First-principles data

We ran r2SCAN on GaVO4 (gallium vanadate) in Pnc2, #30 and found that its volume is 9.8 Å³/atom.
We ran r2SCAN on Mg1 O12 V5 in C2, #5 (uniaxial strain ∥ [100]: -2%) and found that its largest spin moment on one atom is 1.723 μB, its energy relative to the unstrained cell is 1.581 meV/atom and its uniaxial stress, positive in tension is -1.913 GPa.
When SrNiAl2 in Cmcm is calculated with HSE06, the density of states within about 0.2 eV of the Fermi level is 0.391 states/eV per atom.
When Ba2 Ni1 Pd1 Sb2 in P-6m2, #187 is calculated with HSE12, the computed band gap is 0.00 eV.
We ran PBEsol on LaNiSb in P63/mmc and found that its energy of formation is -0.88 eV/atom.
We ran SevenNet-l3i5+D3(BJ) (machine-learned potential) on Br2 H2 Hf2 O1 Te1 in Pm, #6 and found that its shear modulus (Hill average) is 19.26 GPa, its Young's modulus (Hill average) is 50.85 GPa and its Poisson's ratio (Hill average) is 0.320.
When Al1 Cr1 N2 Ti4 in P-6m2, #187 is calculated with PBEsol, the volume is 12.5 Å³/atom.
When C5H13Cl3N2Zn in P2_1, #4 (at 4 GPa) is calculated with r2SCAN+D3(BJ), the hole mass (harmonic mean over directions) is 2.761 m_e.